| crystal | system | functional | remark | out-of-plane polar offset Δz(cation–anion) at cation plane 7 [Å] | out-of-plane polar offset Δz(cation–anion) at cation plane 8 [Å] |
|---|---|---|---|---|---|
| WZ Zn0.67Mg0.33O(0001) between (0001)-oriented hafnium plates with no voltage across them | film 8 cation planes thick, ordered alloy, zigzag chains of the rarer cation, hcp Hf coherently strained to the film, one domain, plane 1 next to the interface the polarization points away from | r²SCAN+rVV10 | not checked against measurements; an interface reacted | 0.71 | -2.97 |